optB86b-vdW predicts that rocksalt CsF (Fm3̄m) has an isotropic shear modulus of 10.9 GPa, an isotropic Young's modulus of 28.7 GPa, an isotropic Poisson's ratio of 0.320, an elastic constant C11 of 53.9 GPa, an elastic constant C12 of 12.9 GPa and an elastic constant C13 of 12.9 GPa. As measured, CsF (Fm-3m) has a shear modulus of 9.61 GPa (NaCl structure, polycrystal, 298 K, Voigt-Reuss-Hill average of single-crystal constants, from single-crystal elastic constants), a Young's modulus of 25.41 GPa (NaCl structure, polycrystal, 298 K, Voigt-Reuss-Hill average of single-crystal constants, from single-crystal elastic constants), a Poisson's ratio of 0.323 (NaCl structure, polycrystal, 298 K, Voigt-Reuss-Hill average of single-crystal constants, from single-crystal elastic constants), a C11 of 44.06 GPa (NaCl structure) and a C12 of 15.4 GPa (rocksalt).

B3LYP gives Cs₂W₃O₉(TeO₃) (P6₃) an isotropic shear modulus of 22.3 GPa, an isotropic Young's modulus of 57.7 GPa, an isotropic Poisson's ratio of 0.296, an elastic constant C11 of 134 GPa, an elastic constant C12 of 60.0 GPa and an elastic constant C13 of 22.8 GPa.

vdW-DF3-opt2 gives C15 ZrCr₂ (Fd3̄m) an isotropic shear modulus of 52.9 GPa, an isotropic Young's modulus of 145 GPa, an isotropic Poisson's ratio of 0.372, an elastic constant C11 of 254 GPa, an elastic constant C12 of 156 GPa and an elastic constant C13 of 156 GPa.

B3LYP gives Ta (Im3̄m) an isotropic shear modulus of 67.5 GPa, an isotropic Young's modulus of 182 GPa, an isotropic Poisson's ratio of 0.348, an elastic constant C11 of 274 GPa, an elastic constant C12 of 162 GPa and an elastic constant C13 of 162 GPa. In experiments on Ta (Im-3m), the shear modulus is 69 GPa (0 K), the Young's modulus is 186 GPa (wire), the Poisson's ratio is 0.342 (fiber), the C11 is 267 GPa (single crystal, 300 K) and the C12 is 160 GPa (bcc, single crystal).